First-principles data

DFT-r2SCAN run on Mn5FeCo6 (Cmmm), (010) surface finished: adsorption energy of whole H2O in r2SCAN = -0.50 eV
DFT-r2SCAN run on (0001)-oriented HfNbNi₆ surface (P6̄m2, hexagonal) finished: adsorption energy of whole H2O in r2SCAN = -0.97 eV
DFT-r2SCAN run on (010)-oriented Hf₂TiN₂ surface (C2/m, monoclinic) finished: adsorption energy of whole H2O in r2SCAN = -0.88 eV
DFT-r2SCAN run on (121)-oriented MnCo₄ surface (I4/m, tetragonal) finished: adsorption energy of whole H2O in r2SCAN = -0.67 eV
DFT-r2SCAN run on (010)-oriented TiFeB₃ surface (Cmcm, orthorhombic) finished: adsorption energy of whole H2O in r2SCAN = -0.64 eV
DFT-r2SCAN run on La4GeAsTe2 (P2/m), (10-1) surface finished: adsorption energy of whole H2O in r2SCAN = -0.82 eV